DFT results

the Cr4Ga (101) surface (I4/m, no. 87) (7.9 Å thick layer) was studied in DFT (LDA), where its density of states within about 0.2 eV of the Fermi level equals 0.769 states/eV per atom.
TiTaCu (P4/nmm, no. 129) was studied in optB88-vdW, where its density of states within about 0.2 eV of the Fermi level equals 0.950 states/eV per atom.
Within DFT-r2SCAN, the (100) surface of BaCa (P4/nmm) (7.0 Å film) is found to have a density of states within about 0.2 eV of the Fermi level of 1.395 states/eV per atom.
the Ni4Cu3Zn (100) surface (I4/mmm, no. 139) (4.0 Å thick layer) was studied in DFT-r2SCAN (remark: doubtful), where its density of states within about 0.2 eV of the Fermi level equals 0.807 states/eV per atom.
Ta4W5 (P-3m1, no. 164) was studied in DFT-HSE06, where its density of states within about 0.2 eV of the Fermi level equals 0.600 states/eV per atom.
The (11-20) surface of CoPtNi5 (R3m) (5.1 Å film) was studied in DFT-PBEsol, where its density of states within about 0.2 eV of the Fermi level equals 1.724 states/eV per atom, its spin polarisation near the Fermi level equals -77.93 % and its largest spin moment on one atom equals 1.934 μB.
the Zr3RuFe2 (101) surface (P4/mmm, no. 123) (9.0 Å thick layer) was studied in DFT-HSE06, where its density of states within about 0.2 eV of the Fermi level equals 0.419 states/eV per atom, its spin polarisation near the Fermi level equals -2.57 % and its largest spin moment on one atom equals 2.526 μB.
Within DFT-r2SCAN, a slab cut parallel to the (001) plane of BaNiGe (film thickness ~8 Å, plane indexed on the ordered lattice, Ga replacing the outermost Ge atoms) is found to have a density of states within about 0.2 eV of the Fermi level of 0.859 states/eV per atom.
Within r2SCAN+SOC, the SrZn3 (100) surface (Pmmn, no. 59) (10.7 Å thick layer) is found to have a density of states within about 0.2 eV of the Fermi level of 0.472 states/eV per atom.
Within vdW-DF-cx, the (010) surface of Ti2Ru (Cmcm) (19.8 Å film) is found to have a density of states within about 0.2 eV of the Fermi level of 1.010 states/eV per atom.
Within DFT-r2SCAN, the (100) surface of MoMn2B4 (Immm) (7.5 Å film) is found to have a density of states within about 0.2 eV of the Fermi level of 0.334 states/eV per atom, a spin polarisation near the Fermi level of -11.28 % and a largest spin moment on one atom of 3.083 μB.
Within WC, the Ca2Mg3Au2Ga (010) surface (Cm, no. 8) (10.9 Å thick layer) (remark: doubtful) is found to have a density of states within about 0.2 eV of the Fermi level of 0.536 states/eV per atom.
Within DFT-PBEsol, the Sr3RhIn3Sn2 (10-10) surface (P-62m, no. 189) (13.3 Å thick layer) is found to have a density of states within about 0.2 eV of the Fermi level of 0.676 states/eV per atom.
Within DFT-r2SCAN, the (101) surface of Sr2PdIn2Sn4 (I4/mmm) (11.4 Å film) is found to have a density of states within about 0.2 eV of the Fermi level of 0.475 states/eV per atom.
the MnFe7 (100) surface (I4/mmm, no. 139) (7.9 Å thick layer) was studied in vdW-DF2, where its density of states within about 0.2 eV of the Fermi level equals 1.083 states/eV per atom, its spin polarisation near the Fermi level equals 15.54 % and its largest spin moment on one atom equals 2.514 μB.
Within optB88-vdW, the La2Rh2In (100) surface (P4/mbm, no. 127) (3.8 Å thick layer) is found to have a density of states within about 0.2 eV of the Fermi level of 0.714 states/eV per atom.
Within DFT (LDA), the (100) surface of SrIrCoB2 (I-4m2) (5.6 Å film) is found to have a density of states within about 0.2 eV of the Fermi level of 0.589 states/eV per atom.
Within DFT-r2SCAN, the Mg4Pd5Bi (110) surface (P4/mmm, no. 123) (9.1 Å thick layer) (remark: doubtful) is found to have a density of states within about 0.2 eV of the Fermi level of 0.410 states/eV per atom.
the TiRhPtZn (100) surface (I-4m2, no. 119) (8.0 Å thick layer) was studied in r2SCAN+SOC, where its density of states within about 0.2 eV of the Fermi level equals 0.697 states/eV per atom.
Al (R-3m, no. 166) was studied in DFT-r2SCAN, where its density of states within about 0.2 eV of the Fermi level equals 0.379 states/eV per atom and its mean Fermi velocity equals 13.02 10⁵ m/s.
Within MS-B86bl, the Sc6PtSe2 (10-10) surface (P-62m, no. 189) (12.9 Å thick layer) is found to have a density of states within about 0.2 eV of the Fermi level of 1.028 states/eV per atom.
Within DFT (LDA), the (100) surface of U2Ni2Sn (P4/mbm) (13.3 Å film) is found to have a density of states within about 0.2 eV of the Fermi level of 1.982 states/eV per atom, a spin polarisation near the Fermi level of 38.99 % and a largest spin moment on one atom of 1.064 μB.
the BaScAu (100) surface (P4/nmm, no. 129) (9.6 Å thick layer) was studied in BEEF-vdW, where its density of states within about 0.2 eV of the Fermi level equals 1.514 states/eV per atom.
Within DFT-PBEsol, CaY2As2 (P4/mbm, no. 127) is found to have a density of states within about 0.2 eV of the Fermi level of 0.291 states/eV per atom.